Simulation summary

Within HSE06 hybrid DFT, La2 Ni2 Sn1 [Immm] is found to have a DOS within ~0.2 eV of EF of 0.276 states/eV per atom.
Nb2 Ta1 Ti1 [F-43m] (using the TiTaW2 cell parameters) was studied in DFT (PBEsol) (remark: doubtful), where its electron-phonon interaction constant lambda equals 1.863 and its 300 K electron mean free path equals 1.475 nm.
Mg1 S3 Zn2 [Pmn21] was studied in r²SCAN+D4, where its calculated VBM–CBM gap equals 3.00 eV.
Al1 Au4 Hf1 [Cmmm] was studied in PET-MAD-S 1.6 (machine-learned potential), where its mean atomic volume equals 17.5 Å³/atom.
Within MS-PBEl, PtIrAl2 [I-4m2] is found to have a DOS within ~0.2 eV of EF of 0.445 states/eV per atom and a Fermi velocity averaged over the Fermi surface of 5.121 10⁵ m/s.
Within PET-MAD-S 1.6 (machine-learned potential), Cd1 Mg1 P4 Si2 [I-4] (remark: without LO-TO splitting) is found to have an ω_max(Γ) of 469 cm⁻¹.
Ca2 K1 P2 Rb1 [P4mm] was studied in DFT (PBEsol), where its electron effective mass equals 0.29 mₑ.
Within r²SCAN+D3(BJ), SrV2O6 [C2/m] (+0.8% biaxial strain in the (010) plane) (remark: without LO-TO splitting) is found to have an ω_max(Γ) of 929 cm⁻¹.
Within DFT (PBEsol), Au2 Pt1 Zn1 [P4mm] is found to have an electrical resistivity at 300 K of 4.8 μΩ·cm.
Cd1 Pb2 S1 Se2 [Imm2] was studied in DFT (PBEsol), where its E_form equals -0.51 eV per atom.
Within r²SCAN-L, Al1 Cu1 Rh1 [P-3m1] is found to have a DOS within ~0.2 eV of EF of 0.497 states/eV per atom.
Within r2SCAN meta-GGA, PbMg3Se2Te2 [Amm2] is found to have a calculated min. direct gap of 2.644 eV.
Within MACE-MPA-0 (machine-learned potential), Au1 Ga1 O3 [Cmmm] is found to have an E_form of -1.05 eV per atom.
Co2 Nb1 Si2 Ta1 [P-4m2] was studied in DFT (PBEsol) (remark: doubtful), where its static dielectric constant ε0 equals 31.1.
Within PET-OMat-S (machine-learned potential), Ca2Ga2Al2Se7S [Pm] is found to have a highest zone-center phonon frequency of the computed cell of 394.7 cm⁻¹ and a ΔH_mix relative to CaGaAlS4 (Cmcm) and CaGaAlSe4 (Cmcm) of 0.102 meV per atom.
Within DFT (PBEsol), Sc5AgS8 [F-43m] (remark: doubtful) is found to have a mean electronic dielectric constant ε∞ of 7.788, a lattice thermal conductivity (κxx + κyy + κzz)/3 at 300 K of 2.697 W/(m·K), an average κL at 300 K (isotopically pure) of 2.701 W/(m·K) and a direction-averaged n(0) of 2.791.
Within PET-MAD-S 1.6 (machine-learned potential), Na2Al2STeSe2 [C2] (remark: without LO-TO splitting) is found to have an ω_max(Γ) of 432 cm⁻¹.
Within r2SCAN meta-GGA, InGa5BP7 [R3m] (on the lattice of InGa5BAs7) is found to have a calculated VBM–CBM gap of 0.17 eV.
Within WC, Al1 Ti5 [Cmmm] (remark: doubtful: it includes the strain energy of another functional's geometry) is found to have an E_form of -0.16 eV per atom.
In1 Sn1 [P4/mmm] was studied in HSE12s, where its DOS within ~0.2 eV of EF equals 0.444 states/eV per atom.
B2 ruthenium monoaluminide [Pm-3m] (ε_biax = +0.75% in the (110) plane) was studied in DFT (PBEsol), where its DOS within ~0.2 eV of EF equals 0.790 states/eV per atom, its Fermi velocity averaged over the Fermi surface equals 5.601 10⁵ m/s, its E(ε) − E(0) equals 1.958 meV per atom and its direction-averaged in-plane stress σip (positive for tension) equals 3.093 GPa.
Within r2SCAN meta-GGA, C3 Hf1 N3 Ti5 [P4mm] is found to have a 300 K lattice-scattering resistivity in the basal plane of 29.56 μΩ·cm, a c-axis ρe-ph at 300 K of 20.53 μΩ·cm, an electron-phonon interaction constant lambda of 0.661 and a 300 K electron mean free path of 4.402 nm.
Within HISS, Ga5 Mg1 [R32] is found to have a calculated VBM–CBM gap of 0.00 eV.
Within r2SCAN meta-GGA, Ag3 Hg4 [I4/mmm] (remark: without LO-TO splitting) is found to have an ω_max(Γ) of 132 cm⁻¹.